Calculated properties

triclinic Nb2Cu3O8 [#2], at a temperature of 600 K | r2SCAN | median heat-carrier MFP: 16 nm | median group velocity of heat-carrying phonons: 2.9 km s⁻¹ | median heat-carrier lifetime: 4.7 ps
monoclinic IrPTe [#14], at a temperature of 300 K | r2SCAN | median heat-carrier MFP: 140 nm | median group velocity of heat-carrying phonons: 2.4 km s⁻¹ | median heat-carrier lifetime: 60 ps
Sr3VN3 [Cmcm], at 300 K | r2SCAN | median heat-carrier MFP: 63 nm | median group velocity of heat-carrying phonons: 2.8 km s⁻¹ | median heat-carrier lifetime: 14 ps
cubic Mn15O20Br6 [#225], at a temperature of 600 K | r²SCAN+U (remark: These force constants put the top of the spectrum at 667 cm⁻¹, where frozen waves give 708, so the fit is doubtful) | median heat-carrier MFP: 29 nm | median group velocity of heat-carrying phonons: 3.2 km s⁻¹ | median heat-carrier lifetime: 9.3 ps
perovskite RhLaO3, at a temperature of 600 K | r2SCAN | median heat-carrier MFP: 11 nm | median group velocity of heat-carrying phonons: 2.7 km s⁻¹ | median heat-carrier lifetime: 4.1 ps
schafarzikite-type MgSb2O4, at a temperature of 600 K | r2SCAN | median heat-carrier MFP: 7.5 nm | median group velocity of heat-carrying phonons: 2.2 km s⁻¹ | median heat-carrier lifetime: 4.1 ps
Hf2Pd2GaSb [I-42d], at 300 K | r2SCAN | median heat-carrier MFP: 85 nm | median group velocity of heat-carrying phonons: 2.3 km s⁻¹ | median heat-carrier lifetime: 28 ps
CsTmSiS4 [P212121], at 300 K | r²SCAN+rVV10 | median heat-carrier MFP: 12 nm | median group velocity of heat-carrying phonons: 1.5 km s⁻¹ | median heat-carrier lifetime: 8.2 ps
rhombohedral AlSc3O6 [#148], at a temperature of 300 K | r2SCAN | median heat-carrier MFP: 60 nm | median group velocity of heat-carrying phonons: 4.7 km s⁻¹ | median heat-carrier lifetime: 11 ps
MnGa2O4 [Fd-3m], at 600 K | r²SCAN+U | median heat-carrier MFP: 44 nm | median group velocity of heat-carrying phonons: 3.6 km s⁻¹ | median heat-carrier lifetime: 10 ps
hexagonal In2MgP2 [#194], at a temperature of 300 K | r2SCAN | median heat-carrier MFP: 18 nm | median group velocity of heat-carrying phonons: 2.3 km s⁻¹ | median heat-carrier lifetime: 7.7 ps
trigonal Ga2Mn2S5 [#164], at a temperature of 300 K | r²SCAN+rVV10 | median heat-carrier MFP: 28 nm | median group velocity of heat-carrying phonons: 2.5 km s⁻¹ | median heat-carrier lifetime: 9.3 ps